{"compound": "Ti2TaZn", "space_group": "P4/mmm", "method": "r2SCAN meta-GGA", "absorption cross section per unit volume of a small sphere in water from 400 to 700 nm [μm²/μm³]": 13, "absorption cross section per unit volume of a small sphere in water from 700 to 1350 nm [μm²/μm³]": 5.3}